{"compound": "AuIn₂", "space_group": "Fm3̄m, cubic", "method": "r²SCAN+rVV10", "net spin moment [μB per atom]": 0.0}
{"compound": "Hg₄GeS₆", "space_group": "Cc, monoclinic", "method": "HSE06", "net spin moment [μB per atom]": 0.0}
{"compound": "TiS", "space_group": "P4/nmm", "method": "r²SCAN", "remark": "the magnetic order is undecided", "net spin moment [μB per atom]": 0.1}
{"compound": "Sr₃SbBO₃", "space_group": "P6₃/mmc, hexagonal", "method": "HSE06", "net spin moment [μB per atom]": 0.0}
{"compound": "Ag16Cu8PdO4(PO4)7", "space_group": "P1", "method": "r²SCAN", "remark": "the magnetic order is undecided", "net spin moment [μB per atom]": 0.0}
{"compound": "NdIrIn₂", "space_group": "Cmcm, orthorhombic", "method": "r²SCAN", "remark": "4f moments left out", "net spin moment [μB per atom]": 0.0}
{"compound": "YPd₂P₂", "space_group": "I4/mmm, tetragonal", "method": "LDA", "net spin moment [μB per atom]": 0.0}
{"compound": "Ba2Sn3S8", "space_group": "C2/m", "method": "HSE06", "net spin moment [μB per atom]": 0.0}
{"compound": "alpha-NbO₂", "space_group": "I4₁/a, tetragonal", "method": "r²SCAN+rVV10", "net spin moment [μB per atom]": 0.0}
{"compound": "La₂IrGa", "space_group": "P2₁/m, monoclinic", "method": "r²SCAN+rVV10", "net spin moment [μB per atom]": 0.0}
{"compound": "trigonal Y₂O₂S", "method": "r²SCAN", "net spin moment [μB per atom]": 0.0}
{"compound": "In₁₂(PClF₅)(PF₆)₁₁", "space_group": "Cm, monoclinic", "method": "r²SCAN", "net spin moment [μB per atom]": 0.0}
{"compound": "ZnIn₂SnO₆", "space_group": "R3, rhombohedral", "method": "HSE06", "net spin moment [μB per atom]": 0.0}
{"compound": "MgPd6Al8", "space_group": "R-3", "method": "r²SCAN", "net spin moment [μB per atom]": 0.0}
{"compound": "Mo7Cr", "space_group": "R-3m", "method": "r²SCAN", "net spin moment [μB per atom]": 0.0}
{"compound": "Bi₁₆HfO₁₉(SO₃)₇", "space_group": "P1, triclinic", "method": "HSE06", "net spin moment [μB per atom]": 0.0}